Computed values

| Compound | Space group | Case | Method | Result | observed |
|---|---|---|---|---|---|
| orthorhombic CsAgF4 | Cmc2_1 | - | HSE06 hybrid DFT | calculated Eg 3.91 eV | - |
| orthorhombic CdIn2SiP4 | Pmn2_1 | - | HSE06 hybrid DFT | cell volume per atom 23.4 Å³ per atom | - |
| cubic Pd3CdB | Pm-3m | - | r2SCAN meta-GGA | cell volume per atom 14.6 Å³ per atom | - |
| hexagonal Mo2GeN | P-6m2 | - | r2SCAN meta-GGA | cell volume per atom 12.7 Å³ per atom | - |
| cubic PtAg3(111) surface | Pm-3m | - | r2SCAN meta-GGA | work function φ 4.68 eV | - |
| tetragonal Cu2ZnSiSe4 | I-4 | - | r2SCAN meta-GGA | calculated Eg (direct) 1.12 eV | Cu2ZnSiSe4 (wurtz-stannite, Pmn21): smallest direct gap 2.35 eV (300 K) |
| cubic ZrPt2Sn3 | Pn-3m | - | r2SCAN+rVV10 | cell volume per atom 21.8 Å³ per atom | - |
| monoclinic MnGa15As15Se(011) surface | Cm | - | r2SCAN meta-GGA | surface energy per unit area 0.67 J/m^2 | - |
| monoclinic ZnTiN2 | Cc | - | r2SCAN+rVV10 | E_form -1.07 eV atom⁻¹ | - |
| CsAgThTe3 | Cmcm | - | r2SCAN+rVV10 | E_form -1.21 eV atom⁻¹ | - |
| orthorhombic Na2TiAs2 | Ibam | - | r2SCAN+rVV10 | magnetization M 0.00 Bohr magnetons per atom | - |
| ilmenite-type ZnGeO3 | R-3 | - | r2SCAN+rVV10 | theoretical density 6.32 g/cm^3; ΔE vs. competing phases 13 meV per atom; cohesive energy per atom 4.68 eV atom⁻¹ | - |
| hexagonal GeTe2 | P6_3mc | - | r2SCAN+D4 | calculated Eg 0.00 eV | GeTe2 (amorphous): optical gap 0.85 eV (film, as-deposited by vacuum evaporation, Tauc plot) |
| hexagonal TaMo3N6(11-22) surface | P6_3/mcm | - | r2SCAN meta-GGA | work function φ 4.41 eV | - |
| PdPtHg2Bi2 | P-1 | - | r2SCAN+rVV10 | magnetization M 0.00 Bohr magnetons per atom | - |
| Sc2NiSi6 | Cmmm | (010) surface, no spin | r2SCAN meta-GGA | surface energy per unit area 1.44 J/m^2 | - |
| orthorhombic CaMnO3(011) surface | - | - | r2SCAN meta-GGA | surface energy per unit area 1.49 J/m^2 | - |
| rhombohedral GdScO2 | R-3m | - | HSE06 hybrid DFT | calculated Eg 0.59 eV | - |
| InGaF6 | R-3 | - | r2SCAN+rVV10 | cell volume per atom 12.4 Å³ per atom | - |
| hexagonal Hf4CdGaBi2N2 | P6_3/mmc | - | r2SCAN meta-GGA | cell volume per atom 19.6 Å³ per atom | - |
| triclinic Li8Al2S7 | P-1 | - | r2SCAN meta-GGA | E_form -1.45 eV atom⁻¹ | - |
| tetragonal Cu6Al19Se32(001) surface | P-42m | slab: large | r2SCAN meta-GGA | r2SCAN-calculated fluorine adsorption energy ΔE_F -0.59 eV | - |
| hexagonal ZrTe2 | P6_3mc | - | r2SCAN+D4 | shear modulus μ 14 GPa; Young's modulus 35 GPa | - |
| tetragonal KSiTe2 | P-42_1c | - | r2SCAN+rVV10 | theoretical density 3.65 g/cm^3; ΔE vs. competing phases 39 meV per atom; cohesive energy per atom 3.26 eV atom⁻¹ | - |